crystal; symmetry; system; method; remark; result
InSeCl7; P1, No. 1; -; HSE06+D3; -; computed lowest direct bandgap 4.279 eV
Ce2N2Cl5; Cmmm; at 4 GPa; LDA; doubtful; near-Fermi-level density of states (DOS, window half-width ≈ 0.2 eV) 0.883 states/eV per atom
CsCu2P; I4_1/amd, No. 141; at 1 GPa; PET-MAD-S 1.6 (machine-learned potential); -; cell volume per atom 28.9 Å^3/atom
CsKIn2F6; R3, No. 146; (10-10) plane strained biaxially by +2.4%, remaining dimensions unchanged; r2SCAN; doubtful; effective mass of electrons 0.91 m0
Na5CuN2; I4/mmm, No. 139; uniaxial ε_[001] = +1%, ε_⊥ = 0; r2SCAN; -; "near-Fermi-level density of states (DOS, window half-width ≈ 0.2 eV) 0.384 states/eV per atom; energy difference ΔE with respect to the unstrained lattice 0.854 meV/atom; σ (uniaxial, tension positive) 1.133 GPa"
SnCd4Se4Te; R3m; on the lattice of SnGe4Se4Te; rev-vdW-DF2; -; near-Fermi-level density of states (DOS, window half-width ≈ 0.2 eV) 0.147 states/eV per atom
Sr4PbSeI2; P2/m, No. 10; -; HSE06; -; computed lowest direct bandgap 0.321 eV
Ni2CuSn; P4/mmm, No. 123; -; RPA@r2SCAN; -; total-energy difference E − E_Fm-3m 23.33 meV/atom
Ti3Mo5; Pbam, No. 55; -; EAM (force field); -; "G_H 73.38 GPa; E_Hill 190.5 GPa; total-energy difference E − E_Cmmm 53.04 meV/atom; isotropic Poisson ratio (VRH) 0.298; longitudinal wave velocity of the polycrystalline aggregate 5.706 km s⁻¹; v_t (polycrystal) 3.062 km s⁻¹"
CoNi2Ga; P4/mmm, No. 123; -; r2SCAN; -; cell volume per atom 11.3 Å^3/atom
TcCuF6; R-3, No. 148; -; AM05; doubtful: the average over energy may be far from the value at the Fermi level itself, and can even change the other way; near-Fermi-level density of states (DOS, window half-width ≈ 0.2 eV) 1.499 states/eV per atom
delafossite CuGaO2; -; shear strain of +1.12% between the [1-100] and [0001] directions; SOGGA11; -; effective mass of electrons 0.51 m0
KLaTi2O6; Amm2, No. 38; -; TPSS; -; computed lowest direct bandgap 2.113 eV
SeS; P1, No. 1; +2% equibiaxial strain in (001); rev-vdW-DF2; doubtful: it relaxed to a cell whose proportions differ from the given one's by over 8%; cell volume per atom 25.0 Å^3/atom
BaHOBr; P6_3mc, No. 186; -; HSE06; -; effective mass of electrons 0.37 m0
C3H5P3O8; Cmc2_1, No. 36; -; LDA; -; cell volume per atom 9.6 Å^3/atom
Ba2CoAuN; P4/mmm, No. 123; +0.5% equibiaxial strain in (001); r2SCAN; -; "length of lattice vector a 5.776 Å; lattice constant c 3.533 Å; mass density 7.672 g/cc; mean nearest-neighbor separation 2.539 Å; minimum distance from N to its nearest neighbors 1.767 Å; d_max from N to its first coordination shell 1.767 Å"
Mn3Ge; Pm-3m, No. 221; 120° spin structure; PBEsol; doubtful; relative total energy (ferromagnetic start = 0) -25.56 meV per Mn atom
BaRuO4; I41/a; on the lattice of CaRuO4; PBEsol+DMFT; -; "maximum long-time d-shell magnetic moment in the paramagnetic phase 1.223 μ_B; largest instantaneous d-shell moment m_inst 1.924 μ_B"
Sb2SeO6; Ccce; -; WC; -; effective mass of electrons 0.53 m0
YScSe2O6F2; Pm; -; r2SCAN; -; computed lowest direct bandgap 4.169 eV
chalcopyrite AgGaSe2; -; shear strain of +2.25% between the [110] and [001] directions; HSE06; -; "mean nearest-neighbor separation 2.479 Å; minimum distance from Ag to its nearest neighbors 2.656 Å; d_max from Ag to its first coordination shell 2.673 Å"
Sc2TiAs3; I4/mmm, No. 139; -; PET-OMat-S (machine-learned potential); -; ΔH_f -1.17 eV atom⁻¹
ZrCuAl; Imma, No. 74; -; PET-MAD-S 1.6 (machine-learned potential); -; ΔH_f -0.45 eV atom⁻¹
BaNiCl6; R-3m; -; r2SCAN; -; computed lowest direct bandgap 0.202 eV
CsCuTlBi; R3m, No. 160; -; PBEsol; -; ΔH_f -0.10 eV atom⁻¹
Xe; P63/mmc; at 6 GPa; HSE06+D3; -; volumetric strain -45.23 %
Ag3AuSb4Te4; P1; Cm order; PET-OMat-S (machine-learned potential); -; cell volume per atom 29.3 Å^3/atom
MgAgZn2S4; Ama2, No. 40; -; rev-vdW-DF2; -; computed bandgap energy 0.00 eV
TaIr3; I4/mmm, No. 139; -; HSE06; -; "c33 613.4 GPa; c44 267.2 GPa; isotropic Poisson ratio (VRH) 0.239; longitudinal wave velocity of the polycrystalline aggregate 5.556 km s⁻¹; v_t (polycrystal) 3.252 km s⁻¹; elastic Debye temperature θ_D 438.1 K"
Cu3Au-type PtNi3; -; [110] axis strained uniaxially by +1.5%; MEAM (force field); -; "energy difference ΔE with respect to the unstrained lattice 1.901 meV/atom; σ (uniaxial, tension positive) 3.309 GPa"
Cs2PtF6; Fm-3m, No. 225; -; vdW-DF; -; cell volume per atom 20.5 Å^3/atom